Computed values

an O vacancy with added 2 H near the interface of amorphous Al2O3 on amorphous InGa3Zn2O8, 0.7 Å into the amorphous Al2O3 from interface 1
functional: r²SCAN
remark: one site in one model; a metastable level in HSE06; includes a wider rearrangement of the stack; the same calculation in HSE06 missed its lab check
trap energy ET − EV for the +1/0 transition, with respect to the a-InGa3Zn2O8 valence band: 0.68 eV

an O vacancy with added N near the interface of amorphous HfO2 on amorphous InGa3Zn2O8, 0.2 Å into the amorphous HfO2 from interface 1
functional: TASK
remark: one site in one model; the glass itself may hold the carrier; the passivant doesn't stay bonded at the defect; includes a wider rearrangement of the stack; the same calculation in HSE06 missed its lab check
trap energy ET − EV for the +4/+3 transition, with respect to the a-InGa3Zn2O8 valence band: 0.98 eV